First-principles data

orthorhombic Mn5Fe in Cmmm; r2SCAN; formation energy of the most stable exchange antisite pair: 0.30 eV
Hf5Sn3 in P63/mcm; r2SCAN; formation energy of the most stable exchange antisite pair: 3.06 eV
cubic Ra2HoAsO6 in Fm-3m, elements: metals; r2SCAN; formation energy of the most stable exchange antisite pair: 2.20 eV
orthorhombic LaAg2Bi2 in Cmcm; r2SCAN+rVV10; formation energy of the most stable exchange antisite pair: 1.22 eV
half-Heusler ZrNiSb, elements: metals; r2SCAN (remark: another defect is cheaper); formation energy of the most stable exchange antisite pair: 3.03 eV
defect chalcopyrite CdGa2Te4 in I-4; r2SCAN+rVV10; formation energy of the most stable exchange antisite pair: 0.33 eV
monoclinic Fe3Ni8 in C2/m; r2SCAN; formation energy of the most stable exchange antisite pair: 0.15 eV
monoclinic Y2MoO6 in C2/c; r2SCAN; formation energy of the most stable exchange antisite pair: 2.51 eV
orthorhombic LaRuSn2 in Cmcm; r2SCAN; formation energy of the most stable exchange antisite pair: 2.08 eV
trigonal MoAlSi in P3212; r2SCAN; formation energy of the most stable exchange antisite pair: 0.13 eV
triclinic KGdMo2O8; r2SCAN; formation energy of the most stable exchange antisite pair: 0.70 eV
cubic ZrFeSb in F-43m; r2SCAN (remark: another defect is cheaper); formation energy of the most stable exchange antisite pair: 4.25 eV
NaLuO2 in R-3m; r2SCAN; formation energy of the most stable exchange antisite pair: 0.93 eV
cubic MgZr3N in Pm-3m; r2SCAN; formation energy of the most stable exchange antisite pair: 1.29 eV
FeNiPt6 in P4/mmm; r2SCAN; formation energy of the most stable exchange antisite pair: -0.01 eV
triclinic Cs2PbO2 in P-1; r2SCAN+rVV10; formation energy of the most stable exchange antisite pair: 0.96 eV